Simulation summary

Within LDA, a nanosheet of SnHfS2Se2 is found to have a vacuum work function of 6.27 eV.